Calculated properties

Crystal, Symmetry, System, Method, Remark, Result
a-InGaO (In:Ga = 1:2), -, "O atom (neighbours Ga at 1.86 Å (which has 4 O), In at 2.09 Å (5 O), Ga at 2.12 Å (5 O), In at 2.26 Å (6 O)), quenched structure 4, no defects, broadening of 1 eV, energy axis shifted so the ZnO peak matches experiment", r2SCAN with half a core hole, not checked against measurements; a learned potential made the glass, "O K-edge XANES peak height (absolute cross section, peak 1 of 4) 1.02 Mb; O K-edge absorption cross section at the 2nd of 4 peaks 1.05 Mb; O K-edge absorption cross section at the 3rd of 4 peaks 0.46 Mb; absolute height of the 4th of 4 oxygen K-edge XAS peaks 0.43 Mb"
a-InZnO (In:Zn = 1:5), -, "Zn atom (bonded to 3 O; to 4 O without the defect; 1.80 Å from the defect) at an O vacancy (charge 0; the missing O was bonded to 4 Zn; nearest metals Zn at 1.7 Å, Zn at 1.8 Å, Zn at 1.9 Å, Zn at 2.1 Å and Zn at 3.2 Å)", DFT (r2SCAN), such values missed their lab check; a learned potential made the glass; it may ionize in a larger cell, ⁶⁷Zn NQCC (C_Q) -9.1 MHz; η (EFG) 0.52
"fluorinated monoclinic HfO2(-111), with 18.3 F per nm²", -, "C atom (bonded to N and 2 C; one of 2 alike) of intact adsorbed benzotriazole, coverage 0.76 per nm²", r2SCAN+rVV10, "the surface is metastable, as it has a lower form; a bond of the surface opens", bonded C–N distance 1.36 Å; C-C bond length (min) 1.40 Å; longest C–C bond length 1.41 Å; height h above the top non-H atom of the adsorbate-free slab 1.1 Å
the reaction Ir(CH2CHCH2)2(CH2CHCH)* → Ir(CH2CHCH2)2* + CH2CHCH* on Ir(100), -, -, rev-vdW-DF2, this method puts whole depositions too far uphill, "surface reaction energy ΔE, each adsorbate in its own cell -0.70 eV"
NbC, Fm-3m, "vacancy-mediated Sb diffusion, on the Nb sublattice, in a pair with one Nb vacancy", optB86b-vdW on r2SCAN geometries, not checked against measurements, solute–vacancy binding enthalpy at 0 K (positive when the pair is bound) 0.06 eV
Cl-modified Al(110) (13.3 Cl nm⁻² added to the bare surface), -, "recoil ejection of AlCl from the surface, kick along the outward normal to the group fragment of 1 Al and 1 Cl as a whole with ligands that it shared with its neighbours, which has 6 Al-Al and 1 Cl-Al bonds to the surface and whose Al lies 5.69 Å below the highest atom, 0.90 nm² cell at 0 K, one trajectory after a recoil of 6.039 eV, the departing fragment being the kicked atoms with any ligands that hung on them, less any that have broken away", r2SCAN molecular dynamics, "may be off, as the trajectory didn't conserve energy well", vertical rise of the escaping fragment at 1067.74 fs 9.54 Å; vertical rise of the escaping fragment at 1098.91 fs 10.01 Å; vertical rise of the escaping fragment at 1145.66 fs 10.50 Å
amorphous In-Ga-Zn-O (In:Ga:Zn = 5:1:6), -, "O atom (bonded to 2 In and 1 Ga; 3.65 Å from the defect) at interstitial H (charge -1; as a hydroxyl; nearest metals Ga at 2.4 Å, In at 2.5 Å, Ga at 2.5 Å, Zn at 2.6 Å and Zn at 2.6 Å)", HSE06 on r2SCAN geometries, "such values missed their lab check; a learned potential made the glass; it may ionize in a larger cell; metals trap two of the electrons, and in HSE06 such forms are almost never as stable as charge +1; includes a lasting rearrangement of the glass", nuclear quadrupole coupling constant C_Q of ¹⁷O -5.46 MHz
zinc-blende AlAs, F-43m, "Cr on Al's site, net spin 3 μB at charge 0 and 4 μB at charge -1", DFT (r2SCAN), "from an extrapolated curve; such barriers missed their lab check, and real ones can be far lower", classical electron capture barrier at charge 0 from the configuration coordinate diagram 0.55 eV; classical hole capture barrier at charge -1 from the configuration coordinate diagram 1.12 eV